Calculated properties

formula & space group & method & ΔE$_{mix}$ vs. F$\bar{4}$3m GaN and F$\bar{4}$3m GaAs [meV atom⁻¹] \\
\hline
Ga$_{4}$AsN$_{3}$ & P$\bar{4}$3m, cubic & r²SCAN & 308.5 \\